DFT (PBEsol) predicts that Al₂GaInO₆ (space group Cm) (remark: doubtful: it includes the strain energy of another functional's geometry) has a mixing enthalpy with respect to Cm GaAlO₃ and Cm InAlO₃ of -4.465 meV per atom.